ruthenium metal (Ru) [P6_3/mmc], ordered alloy formed by replacing 1 out of every 16 Ru atoms with Re, charge-neutral Ru15Re cell with P-6m2 symmetry, under [0001] uniaxial tensile stress, remaining stresses zero by r²SCAN → ε_trans along [2-1-10] at ε_axial = +1% -0.2 %, ε_trans along [2-1-10] at ε_axial = +2.5% -0.5 %, ε_trans along [2-1-10] at ε_axial = +5% -1.0 %, ε_trans along [2-1-10] at ε_axial = +7.5% -1.3 %, ε_trans along [2-1-10] at ε_axial = +8.8% -1.5 %, ε_trans along [2-1-10] at ε_axial = +10% -1.6 %
gas-phase reaction of the N,N'-dimethylacetamidinate complex Ir(Me-amd)(CO)2 with HCl to form IrCl(CO)2 and N,N'-dimethylacetamidine, HMe-amd: N,N'-dimethylacetamidine, Me-amd: N,N'-dimethylacetamidinate by ωB97M-V//ωB97X-D3(BJ) → Eckart tunneling coefficient of the highest-lying transition state at 100 °C 1, Eckart tunneling coefficient of the highest-lying transition state at 200 °C 1, Eckart tunneling coefficient of the highest-lying transition state at 300 °C 1, Eckart tunneling coefficient of the highest-lying transition state at 400 °C 1